Compound; Space group; Case; Method; Remark; Result
Li2S4SiSr; I-42m, tetragonal; -; r2SCAN meta-GGA; without LO-TO splitting; top zone-centre optical mode 517 cm-1
Ti2MoGa2; C2/m; -; r2SCAN meta-GGA; -; "mass per unit volume 7.046 g cm⁻³; nearest-neighbor distance averaged over all atoms 2.608 Å; a-axis length 12.89 Å; cell length b 4.338 Å; unit cell dimension c 2.853 Å; ∠(a, c) of the conventional cell 101.9 deg"
BGa2N2P; Imm2, orthorhombic; -; HSE06 hybrid DFT; -; calculated energy band gap 2.2 eV
Au4Cs2KRbSe4; Imm2, orthorhombic; -1% uniaxial deformation along [100]; SCAN; -; calculated energy band gap 2.0 eV
BiCd2O6Y; R3, rhombohedral; -; QSGW; -; calculated energy band gap 3.5 eV
RbKZnSn; P21/m; +1.2% biaxial strain in the (001) plane; DD-r2SCANH; -; calculated minimum vertical band gap 1.187 eV
chalcopyrite silver aluminium selenide; -; -1% uniaxial deformation along [001]; r2SCAN meta-GGA; -; "strain-induced change in total energy 0.211 meV atom⁻¹; longitudinal stress in uniaxial tension (+) or compression (−) -0.278 GPa"
Au2Ga3Y; P6/mmm, hexagonal; -; HSE06 hybrid DFT; doubtful: it includes the strain energy of another functional's geometry; ΔHf -0.5 eV/atom
AlCuGaTa; Pmmm, orthorhombic; -; PET-MAD-S 1.6 (machine-learned potential); -; lowest Γ-point phonon frequency excluding acoustic modes (imaginary reported as negative) 105.0 cm-1
Cu3Co; R-3m; -; HSE06 hybrid DFT; -; "electronic density of states near the Fermi level (within about 0.2 eV) 0.326 states/eV per atom; spin polarization near EF -12.68 %; max. atomic spin moment ms 2.028 Bohr magnetons"
Al3As3GaSb; Cm, monoclinic; biaxial ε∥ = -0.5%, (100) plane; r2SCAN meta-GGA; -; volume per atom 24 Å³/atom
CuO2Tl; R-3m, rhombohedral; -; HSE06 hybrid DFT; doubtful; calculated minimum vertical band gap 0.840 eV
Pt2Pd; I4/mmm; -; SCAN+rVV10; -; volume per atom 15 Å³/atom
FeS (iron(II) sulfide); P4/nmm, tetragonal; +2% uniaxial deformation along [100]; HSE06+D3(BJ); without LO-TO splitting; top zone-centre optical mode 464 cm-1
Al3CN2Zr6; C2/m, monoclinic; -; HSE06 hybrid DFT; -; ΔHf -1.0 eV/atom
ilmenite NiTiO3; R-3; +4.5% uniaxial strain along [1-100], other dimensions held; r2SCAN meta-GGA; not the ground state; lowest Γ-point phonon frequency excluding acoustic modes (imaginary reported as negative) 177.2 cm-1
Be2SSe; I-42d; -0.8% uniaxial strain along [100]; vdW-DF3-opt1; -; calculated minimum vertical band gap 2.851 eV
H3Na2Rb; Immm, orthorhombic; -; PET-MAD-S 1.6 (machine-learned potential); -; volume per atom 18 Å³/atom
Mg3Pb4S7; R-3m, rhombohedral; +2.25% uniaxial deformation along [0001]; PET-MAD-S 1.6 (machine-learned potential); -; lowest Γ-point phonon frequency excluding acoustic modes (imaginary reported as negative) 29.33 cm-1
ordered Ga0.5Al0.5P; P2_1/m, monoclinic; -; GGA-PBEsol; -; "Hill shear modulus 47.06 GPa; Hill-averaged Young's modulus 117.6 GPa; Hill-averaged Poisson ratio 0.249; Vickers hardness HV from an empirical formula 7.107 GPa; polycrystalline longitudinal elastic wave velocity vl 6.629 km/s"
GaInN4ScY; Pm, monoclinic; -; DFT-LDA; -; "ε∞ (isotropic average) 7.093; mean long-wavelength refractive index 2.663"
Ta2VN3; P-62c; -; HSE03+SOC; -; electronic density of states near the Fermi level (within about 0.4 eV) 0.169 states/eV per atom
In4N3As; P3m1; -1.2% uniaxial strain along [0001]; SOGGA; "doubtful: the k-mesh, or the interpolation on it, may be too coarse; without LO-TO splitting"; top zone-centre optical mode 537 cm-1
ordered Ge0.125Si0.875C; R3m, rhombohedral; -; r2SCAN meta-GGA; -; volume per atom 11 Å³/atom
Au2MgZr; P6_3/mmc, hexagonal; -; PET-MAD-S 1.6 (machine-learned potential); -; "Hill shear modulus 47.78 GPa; Hill-averaged Young's modulus 125.3 GPa; C11 174.8 GPa; C12 80.80 GPa; C13 61.47 GPa; C33 242.1 GPa"
ordered In0.4Al0.6N; R-3m, rhombohedral; external pressure of 5 GPa; r2SCAN meta-GGA; -; "lowest Γ-point phonon frequency excluding acoustic modes (imaginary reported as negative) 95.08 cm-1; κl,avg (300 K) 14.84 W/mK; in-plane (⊥ c) lattice thermal conductivity at 300 K 16.48 W/mK; c-axis lattice thermal conductivity at 300 K 11.54 W/mK; orientation-averaged phonon thermal conductivity at 300 K for isotopically pure material 14.86 W/mK"
AgCuSr2; P4/mmm, tetragonal; -; HSE06 hybrid DFT; -; ΔHf -0.1 eV/atom
Br2CdClCs; P2_1/m, monoclinic; -; WC; -; electron effective mass m* 0.38 m_0
Ca2HgO3; R-3m, rhombohedral; -; GGA-PBEsol; -; K0 90 GPa
ordered Ga2Se0.5Te2.5; R-3m, rhombohedral; -; rVV10; -; ΔHf -0.2 eV/atom
ordered Hg0.5Zn0.5O; C222, orthorhombic; -; r2SCAN meta-GGA; without LO-TO splitting; top zone-centre optical mode 522 cm-1
B6MgSc2; P6/mmm, hexagonal; -; HSE06 hybrid DFT; -; calculated energy band gap 0.0 eV